{"compound": "C₁₁H₁₀N₂O₂", "space_group": "P2₁, #4", "method": "r2SCAN+rVV10", "minimum H–N interatomic distance [angstrom]": 1.04, "minimum C–H interatomic distance [angstrom]": 1.08, "minimum C–O interatomic distance [angstrom]": 1.22, "smallest carbon–carbon separation d_min [angstrom]": 1.35, "minimum C–N interatomic distance [angstrom]": 1.37}
{"compound": "Al1 Ga1 Mn1 Se4", "space_group": "I4̄, #82", "method": "r2SCAN+rVV10", "B_0 [GPa]": 41}
{"compound": "Hf4 Mn1 Zn3", "space_group": "P4/mmm, #123", "method": "r2SCAN", "mean interband ε″ (800–2500 nm)": 25}
{"compound": "C₂₀H₁₄N₂", "space_group": "P1̄, #2", "method": "r2SCAN+rVV10", "energy spacing of the two uppermost valence bands [eV]": 0.56}
{"compound": "Y8PtP3Te4", "space_group": "R-3m", "method": "r2SCAN+rVV10", "total m_s (with SOC) [μB per formula unit]": 0.66}
{"compound": "NiAuAs2", "space_group": "P-3m1", "method": "r2SCAN", "mean Bader basin volume V_Bader of Ni [Å^3]": 11.0, "mean Bader basin volume V_Bader of Au [Å^3]": 20.8, "mean Bader basin volume V_Bader of As [Å^3]": 18.1}
{"compound": "Ce2 N6 Pu1 Ta1", "space_group": "P2₁/c, #14", "method": "HSE06", "calculated band gap E_g [eV]": 1.59}
{"compound": "Ir1 P2", "space_group": "P2₁/c, #14", "method": "r2SCAN", "n(Ir 5d) per atom summed over filled states": 7.8, "occupied Ir 5d band center relative to the valence band maximum [eV]": -3.62, "n(P 3p) per atom summed over filled states": 3.4, "occupied P 3p band center relative to the valence band maximum [eV]": -4.14}
{"compound": "Mg1 Nb1 O6 Ta1", "space_group": "P3̄1c, #163", "method": "r2SCAN", "mean Bader basin volume V_Bader of Mg [Å^3]": 5.2, "mean Bader basin volume V_Bader of Ta [Å^3]": 8.9, "mean Bader basin volume V_Bader of Nb [Å^3]": 8.8, "mean Bader basin volume V_Bader of O [Å^3]": 13.6}
{"compound": "C₂₈H₂₈CoN₂O₁₂", "space_group": "P1̄, #2", "method": "r2SCAN+rVV10", "cobalt site moment [Bohr magnetons]": 2.61}
{"compound": "HfPd6Zn5", "space_group": "Cmmm", "method": "r2SCAN", "orbital-resolved DOS at E_F for Hf 5d (eV⁻¹ per Hf atom)": 0.61, "orbital-resolved DOS at E_F for Pd 4d (eV⁻¹ per Pd atom)": 0.12, "orbital-resolved DOS at E_F for Zn 3d (eV⁻¹ per Zn atom)": 0.006}
{"compound": "B1 Ni2 O6 V1", "space_group": "Pnma, #62", "method": "r2SCAN+U shifted to the HSE06 gap", "refractive index n along [100] at λ = 589 nm": 2.33, "refractive index n_b at 589 nm": 2.60, "refractive index n_c at 589 nm": 2.51}
{"compound": "Ga2 Ni1 Rh1 Y1", "space_group": "I4̄m2, #119", "method": "r2SCAN", "width of the hyperbolic frequency range [eV]": 0.00, "mean interband ε″ (800–2500 nm)": 33}
{"compound": "LiVSi₂O₆ pyroxene", "method": "r2SCAN+U", "pressure coefficient of the band gap dE_g/dP [meV/GPa]": 4.7, "calculated dE_g/d ln V [eV]": -0.62, "calculated derivative of the smallest direct gap with respect to ln V [eV]": -0.53, "logarithmic volume derivative of the magnetic moment": 0.18, "K [GPa]": 131}
{"compound": "Sr6N3H2I", "space_group": "P-3m1", "method": "r2SCAN", "electron mass m* in the basal (ab) plane [m0]": 0.81, "m_e* along c [m0]": 1.6}
{"compound": "Ba5 In6 La1", "space_group": "Immm, #71", "method": "r2SCAN", "unscreened plasma energy of the conduction electrons [eV]": 2.76, "minimum Drude plasma frequency over polarization directions [eV]": 2.25, "lowest plasmon energy ħω_pl [eV]": 9.41, "−ε′/ε″ (633 nm)": 0.38, "solar absorptance of an opaque sample [%]": 41, "daylight transmittance of a 10 nm film [%]": 30}